crystal; space group; case; theory; remark; result; lab value
rock-salt Al₀.₆₇Sc₀.₃₃N co-doped with 8.33 at.% Mg and 8.33 at.% Ti (cation basis); -; zero stress, one Al₂₄Sc₁₆Ti₄Mg₄N₄₈ special quasirandom structure (SQS); r²SCAN+rVV10; this method missed its lab check; relative energy with respect to the wurtzite phase 0.4 meV per formula unit; -
gaseous SnMe3(OAc); -; name: (acetato)trimethyltin; r²SCAN-D4//ωB97X-D3(BJ); not checked against measurements; "ionisation energy (vertical) 8.96 eV; adiabatic ionisation potential (AIP) 8.06 eV"; -
amorphous InGaZnO₄ with a low mass density of 4.75 g cm⁻³; -; "Ga atom (bonded to 3 O and 1 H; to 4 O without the defect; 1.75 Å from the defect) at an O vacancy holding one H (charge +1; as H on metal; the missing O was bonded to 2 Ga and 1 Zn; nearest metals Ga at 1.7 Å, Ga at 1.9 Å, Zn at 2.3 Å, Ga at 3.6 Å and In at 3.8 Å)"; HSE06 on r²SCAN geometries; "such values missed their lab check; a learned potential made the glass"; ⁷¹Ga NMR quadrupolar coupling parameter C_Q 27.4 MHz; -
diamond cubic Si; Fd-3m; interstitial Os, net spin 1 μB at charge +1 and 2 μB at charge 0; r²SCAN; this method missed its lab check; "donor level (1+/0) above E_v 0.13 eV; donor level (1+/0) below E_c 0.64 eV"; Si (Fd-3m): defect level above the valence band 0.3 eV (for Os, donor, probably interstitial), defect level above the valence band 0.3 eV (for Os, donor, interstitial (uncertain))
gas-phase dipolar dissociation e⁻ + B(CO) → CO⁺ + B⁻ + e⁻; -; -; B2GP-PLYP-D3(BJ)//ωB97X-D3(BJ); not checked against measurements; reaction threshold energy from thermochemistry at 0 K 14.80 eV; -
a (111) superlattice of perovskite SrTiO3 and LaAlO3; -; 3 and 1 cation planes in turn, stress-free, space group P1, pseudocubic axes a ≤ b ≤ c; LDA; "not checked against measurements; omits the quantum motion that keeps real SrTiO3 non-polar"; "mean Ti polar displacement ⟨u_a⟩ 0.022 angstrom; average Ti polar off-centering along b 0.015 angstrom; mean polar off-centring of titanium along the c axis 0.017 angstrom"; -
diamond-cubic germanium; Fd3̄m; Ag on a lattice site (Ag_Ge), net magnetization 0 μB (q = +1), 1 μB (q = 0); HISS; "the spin is unsure; this method missed its lab check"; "donor level (1+/0) above E_v 0.07 eV; donor level (1+/0) below E_c 0.99 eV"; Ge (Fd-3m): defect level above the valence band 0.035 eV (for Ag, donor, +/0, substitutional, DLTS), defect level above the valence band 0.035 eV (for Ag, donor, +/0, DLTS)
a-SiOCN containing 11 at.% H (Si₄₀O₄₀N₁₈C₁₀H₁₄ cell); -; reaction Si-N + HCl → Si-Cl + H-N of one molecule with one Si-N bond, min. found across such bonds; r²SCAN+rVV10; "barely checked against measurements; the glass is a bond-switching model; probably about 0.2 eV too low, to judge by coupled cluster on molecules; the attacked bond doesn't fully break"; saddle-point energy (isolated molecule + pristine glass taken as zero) -0.48 eV; -
heavily germanium-doped β-Ga₂O₃ (C2/m) with dopants occupying 8.33% of the gallium sites (3.2×10²¹ atoms/cm³); -; ordered neutral dopants, site CN = 4 (O neighbors), undoped-host lattice (r2SCAN), site sym. m, w/o SOC; r²SCAN; "not checked against measurements; another form is close in energy, and other methods may prefer it"; "zone-folding-corrected Fermi velocity ratio v_F(doped)/v_F(undoped band) 1.04; spectral weight of the unfolded band at the Fermi surface 82 %; germanium admixture in the band at the Fermi energy 14 %; projected weight of the undoped band on the atom to be replaced, at the Fermi surface 3.6 %"; -
loss of one H atom from adsorbed CH₂NH to the Pt(111) surface, leaving CHNH* and H*; -; -; optB88-vdW//rev-vdW-DF2; not checked against measurements; reaction energy E_rxn, non-interacting separate adsorbates -0.16 eV; -
amorphous multicomponent oxide with In, Ga and Zn cations in a mole ratio of 4:1:1; -; "Zn atom (neighbours O at 1.92, 1.95, 2.15 and 2.24 Å; H at 1.91 Å; nearest metal In at 2.76 Å; 1.9 Å from the defect) at an O vacancy holding one H (charge +1; as H on metal; the missing O was bonded to 3 In and 1 Zn; nearest metals Zn at 1.9 Å, In at 2.1 Å, In at 2.2 Å, In at 2.4 Å and In at 3.6 Å)"; r²SCAN; "such values missed their lab check; a learned potential made the glass"; "QCC C_Q for Zn-67 32.7 MHz; EFG tensor asymmetry 0.62"; -
gaseous Ru(acac); -; name: (acetylacetonato)ruthenium; CCSD(T)//ωB97X-D3(BJ); "not checked against measurements; not a one-electron transition, so may not be a spectrum's first strong band"; anion VDE 1.01 eV; -
W native oxide, modeled as a-WO₃ with 4.1 OH/nm²; -; "reaction O-H* + Ru(tmm)(CO)3 → O-Ru(CO)3(tmm·H)* (Ru(tmm)(CO)3 = tricarbonyl(trimethylenemethane)ruthenium) at a full inhibitor layer of (dimethylamino)trimethylsilane (bound by SiMe3(NMe2) + H* → SiC3H9* + C2H7N; 2.7 per nm²), 1.46 nm² supercell"; HSE06-D3(BJ)//r²SCAN+rVV10; "not checked against measurements; a higher saddle may lie on the way; one patch of a glass that a learned potential made"; "ΔE‡ relative to the separated reactants 2.70 eV; ΔE‡ (from the adsorbed state) 3.21 eV; inhibitor-induced shift in transition-state energy (inhibited minus uninhibited surface, each at its best site) 2.52 eV"; -
free-standing ZrO₂ slab (parent phase: monoclinic P21/c, orientation: (001), cation layers: 6); -; H₂O coverage of 4 per 27 Å² on each side; PBEsol on r²SCAN+rVV10 geometries; not checked against measurements; energy with respect to the bulk monoclinic (P21/c) phase and isolated H₂O at 0 K -295.9 meV per cation; -
copper (Cu); Fm3̄m; under [100] uniaxial compressive stress; r²SCAN; -; minimum Christoffel stiffness over all directions and polarizations (7% strain in compression) 17.3 GPa; -
W(110) with a (2×1) array of threefold-coordinated O adatoms at a coverage of 0.5 ML; -; butanethiol adsorbed, 1.13 nm² slab cell, gas phase at 10 Pa; transition-state theory on r²SCAN+rVV10; not checked against measurements; log10 θ_eq of the intact molecule at 250 °C, neglecting reactions -1.0; -
isolated neutral Mg–In diatomic system; -; stationary In atom bombarded by Mg at the stated lab energy, classical treatment, repulsive wall only, lowest state found; scalar-relativistic r²SCAN; not checked against measurements; "−(1/N)(dE/dx)_n at E = 121 eV 130 eV Å²; −(1/N)(dE/dx)_n at E = 364 eV 235 eV Å²; −(1/N)(dE/dx)_n at E = 1212 eV 385 eV Å²; −(1/N)(dE/dx)_n at E = 3635 eV 549 eV Å²"; -
gaseous Rh(hfac)(C2H4)2; -; name: bis(ethylene)(hexafluoroacetylacetonato)rhodium; binary-encounter-Bethe (BEB) theory on Hartree-Fock orbitals with an ωB97M-V threshold; "not checked against measurements; Hartree-Fock's electronic state may differ from DFT's"; "total EI cross section (70 eV) 29.0 Å²; total EI cross section (100 eV) 30.0 Å²; total EI cross section (200 eV) 26.0 Å²; total EI cross section (500 eV) 16.5 Å²; total EI cross section (1000 eV) 10.3 Å²"; -
clean TiN(100) surface; -; full inhibitor layer of butylamine (bound by BuNH2 → C4H10N* + ½ H2), in-plane cell area 1.78 nm², areal density of 5.6 molecules/nm²; rev-vdW-DF2//r²SCAN+rVV10; r2SCAN+rVV10 missed its lab check on layers' densities and losses; "mean reaction energy, ΔE_rxn, per molecule -0.80 eV; reaction energy for returning the most weakly bound molecule to the layer -0.92 eV"; -
the reaction CH2C(C)C(CHC)CHCHCC* → CCHCCHCHCC* + CH2CC* on Ru(10-11); -; -; r²SCAN+rVV10//rev-vdW-DF2; the same calculation in rev-vdW-DF2 missed its lab check; E_TS − E_IS, with the adsorbed reactant as initial state 0.68 eV; -
amorphous SiBCN with 8% H (modelled as Si28B24N54C8H10); -; reaction B-C + HF → B-F + H-C of one molecule with one B-C bond, at one 1.55 Å bond picked for a low transition state, with the attacked B bonded to 2 N and 1 C, and the leaving C to 3 B and 1 Si at angles of 93°, 99° and 105° to the bond; r²SCAN on r²SCAN+rVV10 geometries; "not checked against measurements; the glass is a bond-switching model; this glass's gap and easiest reactions may be those of defects"; E(pre-reaction complex) − E(empty glass) − E(free molecule) -0.70 eV; -
SnF4(001); -; reaction Sn* + F* + HNMe2(g) → Sn(NMe2)* + HF(g) at a top Sn atom (originally bonded to 6 F), 1.65 nm² cell; HSE06-D3(BJ)//r²SCAN+rVV10; not checked against measurements; reaction energy of the ligand's uptake -0.05 eV; -
amorphous Si₃N₄, surface groups: 4.3 NH₂/nm² + 4.3 NH/nm²; -; "reaction N-H* + HfCp(NMe2)3 → N-Hf(C5H5)(NMe2)2* + HNMe2 (HfCp(NMe2)3 = (cyclopentadienyl)tris(dimethylamido)hafnium) at a full inhibitor layer of hexafluoroacetylacetone (enol) (bound by Hhfac + NH2* → C5HO2F6* + NH3; 1.7 per nm²), 1.16 nm² supercell"; r²SCAN+rVV10; "an unconfirmed saddle; one patch of a glass that a learned potential made; the slab has a lower form"; "shorter of the two reacting H-N distances at the TS 1.03 angstrom; longer reacting H–N bond distance at the saddle point 2.18 angstrom; shorter of the two reacting Hf-N distances at the TS 2.28 angstrom; longer reacting Hf–N bond distance at the saddle point 2.98 angstrom"; -
reaction Mo((CH3)3CN)2* → Mo(CH3C(CH2)(CH3)N)((CH3)3CN)* + H* on Mo(110); -; -; harmonic transition-state theory on RPBE//rev-vdW-DF2; a ligand is bound by another atom than usual; "base-10 logarithm of the forward reaction rate constant in s⁻¹ at 200 °C 5.6; base-10 logarithm of the forward reaction rate constant in s⁻¹ at 300 °C 6.8; base-10 logarithm of the forward reaction rate constant in s⁻¹ at 400 °C 7.6; lg(k_rev/s⁻¹) at 300 °C, site-normalised, unit coverages 1.6"; -
an isolated pair of neutral Fe and Tc atoms; -; lowest electronic state found, positive if the Tc end is positive; scalar-relativistic r²SCAN; -; μ(R = 2 Å) 0.42 D; -
SrTiO₃/CaHfO₃ superlattice (perovskite structure, (111) orientation); -; 3 and 1 cation planes in turn, stress-free, space group R3, pseudocubic axes a ≤ b ≤ c; PBEsol on r²SCAN+rVV10 geometries; not checked against measurements; "mean Ti Born charge Z* parallel to a 6.55 e; average Z*_bb(Ti) 6.55 e; avg. Ti Born effective charge (BEC, cc component) 6.56 e; mean Hf Born charge Z* parallel to a 6.43 e; average Z*_bb(Hf) 6.44 e; avg. Hf Born effective charge (BEC, cc component) 6.45 e"; -
hydroxyl-terminated monoclinic-phase HfO₂(001) carrying 7.6 bridging OH groups per nm², after 7.6 OH groups per nm² were each replaced by one Cl; -; 1.05 nm² surface cell; HSE06//r²SCAN+rVV10; -; change in vacuum level on surface modification, aligned to the potential in the slab interior 0.86 eV; -
gaseous TaF4(OtBu); -; name: (tert-butoxo)tetrafluorotantalum; ωB97X-D3(BJ); -; ZPE correction 3.688 eV; -
a-InGaO (In:Ga = 1:1); -; O atom (bonded to 3 In and 1 Ga at 1.85 to 2.40 Å), quenched structure 4, no defects; HSE06 on r²SCAN geometries; "such values missed their lab check; a learned potential made the glass"; ¹⁷O C_Q 3.03 MHz; -
single Sc atom on free-standing graphene with a C monovacancy; -; relaxed adsorption geometry; r²SCAN+rVV10; the spin state depends on the k-mesh; "Hirshfeld atomic spin moment, Sc 0.00 μ_B; M_tot 0 μ_B"; -
gas-phase electron-impact dissociative ionization MoBr₄ + e⁻ → Br⁺ + MoBr₃ + 2e⁻; -; -; PBE0-D3(BJ)//ωB97X-D3(BJ); not checked against measurements; reaction threshold energy from thermochemistry at 0 K 14.64 eV; -
4H-SiC (P63mc) with Al on 0.781% of the Si sites (3.8×10²⁰ cm⁻³); -; periodic array of neutral dopants, site beside 4 C (hexagonal), at the undoped r2SCAN lattice, site symmetry 3m, no spin-orbit coupling; TASK on r²SCAN geometries; "the same calculation in HSE06 missed its lab check; another form is close in energy, and other methods may prefer it"; "computed ΔE_g (undoped host, same hole density, jellium background) 0.010 eV; hole optical mass in the jellium-doped pure host at equal carrier density 1.14 m0; unscreened plasma energy of the undoped host at the same hole concentration with a jellium background 0.677 eV"; -